First-principles data

According to DFT-r2SCAN, pyrochlore LHO (gap: HSE06, wavelength: 589, thickness: 500) has a calculated Kane energy of the transition across the least direct gap of 0.03 eV.

At the r²SCAN+U level, Mn3Co2O8 (Pmn2_1) (gap: HSE06, wavelength: 589, thickness: 500) shows a calculated Kane energy of the transition across the least direct gap of 0.04 eV.

At the DFT-r2SCAN level, potassium lanthanum double tungstate (KLaW2O8) (C2/m) shows a calculated Kane energy of the transition across the least direct gap of 0.04 eV.

According to r²SCAN+rVV10, SbTeI (C2/m) has a calculated Kane energy of the transition across the least direct gap of 1.19 eV and a calculated height of the onset of absorption above the band gap of 0.46 eV.

At the DFT-r2SCAN level, Sr2GeO4 (P21/c) shows a calculated Kane energy of the transition across the least direct gap of 0.85 eV.

At the DFT-r2SCAN level, InAsSe (Pnma) shows a calculated Kane energy of the transition across the least direct gap of 1.55 eV.

According to DFT-r2SCAN, wolframite indium orthotantalate (P2/c) has a calculated Kane energy of the transition across the least direct gap of 0.19 eV.

At the DFT-r2SCAN level, In2Se5 (C2/m) shows a calculated Kane energy of the transition across the least direct gap of 0.60 eV.

At the DFT-r2SCAN level, gadolinium molybdate (Gd2Mo3O12) (C2/c) shows a calculated Kane energy of the transition across the least direct gap of 0.00 eV.

According to DFT-r2SCAN, MgLi2GeTe4 (I-42m) has a calculated Kane energy of the transition across the least direct gap of 0.00 eV.

At the DFT-r2SCAN level, wurtzite-derived Mg2SbN3 (Cmc2_1) (gap: HSE06, wavelength: 775, thickness: 500) shows a calculated Kane energy of the transition across the least direct gap of 3.08 eV.

According to r²SCAN+rVV10, SnGa2Te (I-42d) (gap: HSE06, wavelength: 193, thickness: 500) has a calculated Kane energy of the transition across the least direct gap of 5.20 eV.

According to DFT-r2SCAN, HfSr6O8 (Fm-3m) (gap: G0W0, wavelength: 193, thickness: 500) has a calculated Kane energy of the transition across the least direct gap of 4.21 eV.

At the DFT-r2SCAN level, β-silver aluminium oxide (gap: HSE06, wavelength: 589, thickness: 500) shows a calculated Kane energy of the transition across the least direct gap of 0.13 eV.

At the r²SCAN+rVV10 level, AuSr2Sb (Fm-3m) shows a calculated Kane energy of the transition across the least direct gap of 7.90 eV.

According to r²SCAN+U, V3MoO6 (R3) (gap: HSE06, wavelength: 589, thickness: 50) has a calculated Kane energy of the transition across the least direct gap of 0.00 eV.

According to DFT-r2SCAN, ZrGe2O6 (P-31m) has a calculated Kane energy of the transition across the least direct gap of 0.23 eV.